{"compound": "(100)-oriented RuPdGe2 surface", "space_group": "P21, monoclinic", "system": "4.8 Å film", "method": "PBE", "ionisation energy [eV]": 4.69}